[r²SCAN+rVV10 on r²SCAN geometries] an extra Sr atom in organosilicate glass (SiCOH) with two methyl groups to three Si, charge +2, mean over cells (remark: not checked against measurements; the glass is a bond-switching model): migration barrier over 10 Å from the lowest-energy site = 1.72 eV